Q: What does rev-vdW-DF2 give for MoH2Cp2 adsorbed on Si-terminated hexagonal MoSi2(10-11)?
A: The ΔZPE of adsorption is -0.01 eV, the net Bader charge of the adsorbate is 0.00 e, the ΔΦ upon adsorption (1 adsorbate per 1.78 nm²) is -1.06 eV and the top harmonic vibrational frequency of the adsorbed species is 3164 cm⁻¹.

Task: estimate the rev-vdW-DF2 result for CH$_3$CH(CH$_3$)CHC(CH$_3$)CH$_3$ on Ru(0001).
Answer: ΔZPE of adsorption -0.06 eV, net Bader charge of the adsorbate -0.20 e, ΔΦ upon adsorption (1 adsorbate per 1.02 nm²) -1.22 eV and top harmonic vibrational frequency of the adsorbed species 3040 cm⁻¹

Task: estimate the rev-vdW-DF2 result for SiCl$_3$F adsorbed on C49 TiSi$_2$(021) with Si termination (a < c < b setting).
Answer: ΔZPE of adsorption 0.02 eV, net Bader charge of the adsorbate -0.05 e, ΔΦ upon adsorption (1 adsorbate per 1.36 nm²) 0.11 eV and top harmonic vibrational frequency of the adsorbed species 898 cm⁻¹

Task: estimate the rev-vdW-DF2 result for CH2CHCHCO adsorbed on Rh(211).
Answer: ΔZPE of adsorption 0.04 eV, net Bader charge of the adsorbate -0.37 e, ΔΦ upon adsorption (1 adsorbate per 1.07 nm²) -0.51 eV and top harmonic vibrational frequency of the adsorbed species 3078 cm⁻¹

Q: What does rev-vdW-DF2 give for ZnCl$_2$ on Cu(111) (remark: some starts fell apart, so it may be short-lived)?
A: The ΔZPE of adsorption is 0 eV, the net Bader charge of the adsorbate is -0.41 e, the ΔΦ upon adsorption (1 adsorbate per 0.9 nm²) is 0.31 eV and the top harmonic vibrational frequency of the adsorbed species is 265 cm⁻¹.

Q: What does rev-vdW-DF2 give for cyclic C(CHCH$_3$)CHCHCHCH adsorbed on Si-terminated CoSi$_2$(111)?
A: The ΔZPE of adsorption is 0.03 eV, the net Bader charge of the adsorbate is -0.96 e, the ΔΦ upon adsorption (1 adsorbate per 1.12 nm²) is -0.85 eV and the top harmonic vibrational frequency of the adsorbed species is 3130 cm⁻¹.

Task: estimate the rev-vdW-DF2 result for cyclo[C(CH2CH3)CH2CH2CH2CH2CH] adsorbed on Mo(111).
Answer: ΔZPE of adsorption -0.11 eV, net Bader charge of the adsorbate -0.77 e, ΔΦ upon adsorption (1 adsorbate per 1.2 nm²) -0.85 eV and top harmonic vibrational frequency of the adsorbed species 3005 cm⁻¹

Q: What does rev-vdW-DF2 give for CH$_2$NH on W(110)?
A: The ΔZPE of adsorption is 0.02 eV, the net Bader charge of the adsorbate is -0.91 e, the ΔΦ upon adsorption (1 adsorbate per 1.14 nm²) is -0.53 eV and the top harmonic vibrational frequency of the adsorbed species is 3355 cm⁻¹.

Q: What does rev-vdW-DF2 give for NO on Si-terminated NiSi$_2$(111) (remark: the surface itself rearranges)?
A: The ΔZPE of adsorption is 0.06 eV, the net Bader charge of the adsorbate is -2.13 e, the ΔΦ upon adsorption (1 adsorbate per 1.15 nm²) is 0.36 eV and the top harmonic vibrational frequency of the adsorbed species is 718 cm⁻¹.

Q: What does rev-vdW-DF2 give for CH$_3$NH$_2$ on tetragonal WSi$_2$(112) with Si termination?
A: The ΔZPE of adsorption is 0.09 eV, the net Bader charge of the adsorbate is 0.01 e, the ΔΦ upon adsorption (1 adsorbate per 1.24 nm²) is -1.09 eV and the top harmonic vibrational frequency of the adsorbed species is 3362 cm⁻¹.

Q: What does rev-vdW-DF2 give for the cyclo-C(CHCH$_3$)CHCHCHCH adsorption structure on Ir(111)?
A: The ΔZPE of adsorption is 0.03 eV, the net Bader charge of the adsorbate is -0.13 e, the ΔΦ upon adsorption (1 adsorbate per 1.03 nm²) is -1.27 eV and the top harmonic vibrational frequency of the adsorbed species is 3102 cm⁻¹.

Q: What does rev-vdW-DF2 give for Al(N(CH$_3$)$_2$)2(2,4-pentanedionate) adsorbed on a (110)-oriented RhAl substrate with a mixed Al/Rh terminating layer (acac: acetylacetonate)?
A: The ΔZPE of adsorption is 0.02 eV, the net Bader charge of the adsorbate is -1.12 e, the ΔΦ upon adsorption (1 adsorbate per 1.77 nm²) is -0.79 eV and the top harmonic vibrational frequency of the adsorbed species is 3031 cm⁻¹.